DFT results

| crystal | symmetry | case | functional | remark | result |
|---|---|---|---|---|---|
| CH2C(C)OH/Cu(111) adsorption system | - | - | rev-vdW-DF2 | this method missed its lab check | E_form (ref. CH4(g), H2O(g), H2(g)) 5.13 eV |
| amorphous ZrO2 film on amorphous Al2O3 | - | O atom (bonded to 2 Al at 1.82 to 1.84 Å and 1 Zr at 2.12 Å; 0.6 Å into the amorphous ZrO2 from the interface) in a stack | PBEsol ΔSCF on HSE06 geometries | atoms' shifts narrowly missed their lab check; one small model of the interface | core-level shift (CLS) of O 1s from its mean binding energy at interior sites of the amorphous ZrO2 0.26 eV; initial-state component of the oxygen 1s chemical shift from the mean peak position inside the amorphous ZrO2 -0.37 eV; screening contribution to the O 1s binding energy shift relative to the average in the amorphous ZrO2 interior 0.63 eV |
| amorphous InGaZnO4 of low density (5.24 g/cm³) | - | O atom (bonded to 2 In and 2 Zn; 2.68 Å from the defect) at an O vacancy holding one H (charge -1; as H on metal; the missing O was bonded to 1 In, 1 Ga and 1 Zn; nearest metals In at 1.5 Å, Ga at 1.7 Å, Zn at 1.9 Å, Zn at 3.4 Å and Zn at 3.4 Å) | HSE06 on r2SCAN geometries | such values missed their lab check; a learned potential made the glass; metals trap two of the electrons, and in HSE06 such forms are almost never as stable as charge +1 | nuclear quadrupole coupling constant C_Q of ¹⁷O 1.83 MHz |
| beta-Si3N4 | P6_3/m | C_i, spin magnetic moments of 1 and 0 μB in charge states -3 and -4, respectively, metastable in charge state -3 | HISS | one charge is never the lowest (negative U); the same atoms are lower as another defect; an unsure charge correction; such values missed their lab check | vertical emission energy for radiative capture of an electron by the defect in charge state -3 0.30 eV; vertical defect-to-conduction-band transition energy, initial charge -4 3.48 eV; vertical emission energy for radiative hole capture at charge state -4 3.15 eV; vertical optical transition energy for hole ionization at q = -3 6.32 eV |
| amorphous HfO2 with 6.7 OH/nm² | - | reaction O-H* + Hf(OtBu)4 → O-Hf(OtBu)3* + tBuOH (Hf(OtBu)4 = tetrakis(tert-butoxo)hafnium) at a full inhibitor layer of butylphosphonic acid (bound by BuPO3H2 + OH* → PC4H10O3* + H2O; 3.3 per nm²), less one molecule per cell,, 1.19 nm² surface unit cell | rev-vdW-DF2//r2SCAN+rVV10 | not checked against measurements; a surface atom is drawn up, over an unknown barrier; an unconfirmed saddle; one patch of a glass that a learned potential made | energy of the transition state with respect to the separated reactants -0.13 eV; change in transition-state energy on inhibition, inhibited minus uninhibited, most favourable site on each surface 1.38 eV |
| NiAl(110) at a terrace Br density of 1.1 per nm² | - | etch step *NiBr + *Br → NiBr2(g) (the Ni is an adatom, and takes Br from the terrace), surface unit cell of 0.92 nm² | rev-vdW-DF2//r2SCAN+rVV10 | not checked against measurements; the open-shell product is less sure | overall energy barrier, desorption included (largest energy rise from any state to any later state) 2.99 eV |
| wurtzite GaN with 4.17% Mg and 4.17% Hf on the cation sublattice | - | unstressed, one Ga44Mg2Hf2N48 SQS, uniform polarity inversion across the flat-layer hexagonal state | LDA | not checked against measurements | energy barrier for polarization reversal 411.3 meV per formula unit; relative energy of the reversed state (initial state = 0, dopants not redistributed) 1.0 meV per formula unit; half of the polarisation reversal 2P_s along the c-axis 133.5 μC/cm² |
| c-Si | - | S_Si–C_i, N↑ − N↓ equivalent to 1 μB at q = +1 and 0 μB at q = 0 | DD-r2SCAN | the same atoms are lower as another defect; such values missed their lab check | vertical emission energy for radiative capture of an electron by the defect in charge state +1 0.86 eV; vertical defect-to-conduction-band transition energy, initial charge 0 1.08 eV; vertical emission energy for radiative hole capture at charge state 0 0.07 eV; vertical optical transition energy for hole ionization at q = +1 0.28 eV |